Task: estimate the GFN1-xTB (tight binding) result for InAl₅P₆ (C222, #21).
Answer: lowest optical phonon frequency at Γ (imaginary shown as negative) 77.92 cm^-1

Task: estimate the DFT-PBEsol result for MgGa₂HfO₆ (R3, #146) (+2.4% strain along [11-20], no Poisson relaxation).
Answer: lowest optical phonon frequency at Γ (imaginary shown as negative) 132.7 cm^-1, orientationally averaged electronic relative permittivity εr,∞ 4.371 and polarization-averaged long-wavelength refractive index 2.091

Task: estimate the r2SCAN+rVV10 result for TaWSe3Te (P3m1) (+1.5% biaxial strain in the (0001) plane).
Answer: lowest optical phonon frequency at Γ (imaginary shown as negative) 19.03 cm^-1

Q: What does PET-OMat-S (machine-learned potential) give for Ca₂CuO₃ (Immm, #71) (uniaxial strain ∥ [100]: -3%)?
A: The lowest optical phonon frequency at Γ (imaginary shown as negative) is 157.8 cm^-1.

Q: What does PET-OMat-S (machine-learned potential) give for Cu₂HgSnSTe₃ (Cm, #8)?
A: The lowest optical phonon frequency at Γ (imaginary shown as negative) is 33.90 cm^-1.

Task: estimate the hybrid DFT (HSE06) result for Pb₅SSe₃Te (I4mm, #107).
Answer: lowest optical phonon frequency at Γ (imaginary shown as negative) -63.31 cm^-1

Q: What does PET-OMat-S (machine-learned potential) give for CuIn4Sb4S (R3m) (on the lattice of CdIn4Sb4S)?
A: The lowest optical phonon frequency at Γ (imaginary shown as negative) is -113.3 cm^-1.

Q: What does hybrid DFT (HSE06) give for chalcopyrite CdSiAs2 (I-42d) (-1% biaxial strain in the (100) plane)?
A: The lowest optical phonon frequency at Γ (imaginary shown as negative) is 51.01 cm^-1.

Q: What does DFT (LDA) give for Ti₂N (P-3m1, #164) ([11-20], [1-100] shear strain component = +3.6%)?
A: The lowest optical phonon frequency at Γ (imaginary shown as negative) is 192.3 cm^-1.

Q: What does DFT-PBEsol give for RbCN (Pmmn, #59)?
A: The lowest optical phonon frequency at Γ (imaginary shown as negative) is 38.23 cm^-1, the orientationally averaged electronic relative permittivity εr,∞ is 2.116 and the polarization-averaged long-wavelength refractive index is 1.455.

Q: What does MACE-MPA-0 (machine-learned potential) give for CaIr2C2 (Fddd)?
A: The lowest optical phonon frequency at Γ (imaginary shown as negative) is 60.83 cm^-1.

Q: What does DFT-PBEsol give for Ba₂Ag₂SeTeF₂ (P4mm, #99)?
A: The lowest optical phonon frequency at Γ (imaginary shown as negative) is 43.93 cm^-1, the orientationally averaged electronic relative permittivity εr,∞ is 6.218 and the polarization-averaged long-wavelength refractive index is 2.494.

Q: What does hybrid DFT (HSE06) give for SrAg₂Zn₂ (I4/mmm, #139) (remark: doubtful: it relaxed to a cell whose proportions differ from the given one's by over 8%)?
A: The lowest optical phonon frequency at Γ (imaginary shown as negative) is 31.53 cm^-1.

Q: What does PET-OMat-S (machine-learned potential) give for MnFe2 (Cmcm)?
A: The lowest optical phonon frequency at Γ (imaginary shown as negative) is 152.9 cm^-1.

Q: What does DFT-PBEsol give for RbKSb2S4 (C2) (+1.6% biaxial strain in the (001) plane)?
A: The lowest optical phonon frequency at Γ (imaginary shown as negative) is 42.64 cm^-1.

Task: estimate the PET-MAD-S 1.6 (machine-learned potential) result for InAl₃N₂As₂ (P3m1, #156).
Answer: lowest optical phonon frequency at Γ (imaginary shown as negative) 54.52 cm^-1